## ScNi4Au [F-43m]
r2SCAN results
average volume per atom: 13 A^3/atom